Ti2Co (I4/mcm), neutral Co vacancy, 24-atom cell by LDA → D(E) averaged from about 0.4 eV below to about 0.4 eV above EF 1.488 states/eV per atom
ordered In0.5Al0.5As0.375Sb0.625 (Fmm2, no. 42), neutral V_Al defect (next to 2 As and 2 Sb), 32-atom supercell, elemental reference states by vdW-DF3-opt2 (remark: doubtful: it includes the strain energy of another functional's geometry) → E_f 2.61 eV
ordered W0.5Mo0.5S0.5Se1.5 (P2/m, no. 10) by rVV10 → enthalpy of formation -0.63 eV atom⁻¹
Sc3S2 (R-3c, no. 167), (0001)-oriented surface, t_film = 5.8 Å by r2SCAN+D3(BJ) → electron work function 4.28 eV
ScTaCo2Bi2 (Pmn21) by r2SCAN+rVV10 → average volume per atom 18.7 Å^3/atom
LaInO (P4/nmm, no. 129) by SevenNet-0 (machine-learned potential) → average volume per atom 24.0 Å^3/atom
La2Cu3Ga4Al (P-4m2, no. 115) by HSEsol → D(E) averaged from about 0.4 eV below to about 0.4 eV above EF 0.383 states/eV per atom
Co2PdSi2 (P4/mbm), (100) surface, 6.6 Å film by WC (remark: doubtful: it includes the strain energy of another functional's geometry) → surface formation energy 2.48 J/m^2
beta-dicobalt diphosphate, Bi_Co defect, substituted fraction x = 1/6 by HSE06 (remark: doubtful: it includes the strain energy of another functional's geometry) → substitution energy E_sub 3.68 eV
BaGaP2O8 (C2/m, no. 12), Ge_P defect, substituted fraction x = 1/6 by r2SCAN → cell parameter a 8.140 angstrom, b 5.204 angstrom, cell parameter along the c axis 7.793 angstrom, average bond length at the dopant site (4 nearest neighbors) 1.745 angstrom, relative change in mean atomic volume 1.240 %
Ti3Rh6Fe2Co (C2/m, no. 12) by PBEsol → density 9.844 g/cm3, mean NN distance 2.595 angstrom, cell parameter a 8.991 angstrom, b 5.398 angstrom, cell parameter along the c axis 6.488 angstrom, lattice parameter β (conventional cell) 93.46 deg
ordered SnS0.2Se0.8 (I4/mmm, no. 139), (1 0 0)-oriented surface, t_film = 4.2 Å by PBEsol → theoretical minimum direct band gap 1.366 eV
In2AlSb3 (Pmmn), (100) surface, 7.5 Å film by PBEsol → mean NN distance 2.913 angstrom, z_max − z_min of the slab's atomic positions 5.558 angstrom, minimum atomic pair distance r_min 2.775 angstrom
Ti4Ta4W3 (C2/m, no. 12), (1 1 0)-oriented surface, t_film = 13.4 Å by GAM → electron work function 4.18 eV
TiPtTe4 (P-3m1, no. 164), neutral V_Ti defect, 24-atom simulation cell by rVV10 → D(E) averaged from about 0.4 eV below to about 0.4 eV above EF 0.479 states/eV per atom
MnTiVSe4 (P1, no. 1), Cd_Ti defect, substituted fraction x = 1/4 by HSE06 → theoretical max. energy gap near EF 1.222 eV, theoretical ε(lowest unoccupied) − ε(highest occupied) 1.222 eV, total magnetic moment per cell 0.000 μB, largest atomic spin magnetic moment 4.590 μB
Ca2Pt3InGa4 (C222), Ge substituting for Ga (site 1 of 3), 1 in 12 by r2SCAN+SOC → D(E) averaged from about 0.4 eV below to about 0.4 eV above EF 0.428 states/eV per atom
ordered Li2RhAl0.5Ga0.5 (P-4m2, no. 115) by r2SCAN → reflectivity R(λ = 589 nm) 68.36 %, index of refraction n for 589 nm light 1.705, imaginary part of the refractive index at 193 nm 1.106
Hf4Ti4C5 (R3m, no. 160), Mo_Ti defect (3-fold site), 25% Mo doping by PBEsol → D(E) averaged from about 0.4 eV below to about 0.4 eV above EF 0.364 states/eV per atom
V2Ru3Ge2 (R3m) by PBEsol → average volume per atom 14.3 Å^3/atom
Ti6Bi2N (P-3m1), (0001) surface, 14.4 Å film by r2SCAN → D(E) averaged from about 0.2 eV below to about 0.2 eV above EF 1.114 states/eV per atom
CuAl4 (R-3m, no. 166), (0001)-oriented surface, t_film = 11.1 Å by EAM (force field) → surface formation energy 0.90 J/m^2
PtPd8 (I4/mmm, no. 139), (0 0 1)-oriented surface, t_film = 5.8 Å by BEEF-vdW → electron work function 5.40 eV
LaGa3Al (I4mm) by PBEsol → D(E) averaged from about 0.2 eV below to about 0.2 eV above EF 0.377 states/eV per atom